{"formula": "Hf₀.₅Zr₀.₅O₂:Be (Pca2₁, 3.12% cation-site substitution, 1.56% of O sites vacant for charge balance)", "case": "(001) film, +2% epitaxial strain, one Zr₁₆Hf₁₅BeO₆₃ SQS supercell", "xc": "r2SCAN+rVV10", "Q_Bader(Be), mean [e]": 1.76, "Q_Bader(Hf), mean [e]": 2.73, "Q_Bader(Zr), mean [e]": 2.69, "Q_Bader(O), mean [e]": -1.36}
{"formula": "ZrO₂:Be (Pca2₁, 3.12% cation-site substitution, 1.56% of O sites vacant for charge balance)", "case": "(001) film, 0% epitaxial strain, one Zr₃₁BeO₆₃ SQS supercell", "xc": "r2SCAN+rVV10", "Q_Bader(Be), mean [e]": 1.76, "Q_Bader(Zr), mean [e]": 2.69, "Q_Bader(O), mean [e]": -1.35}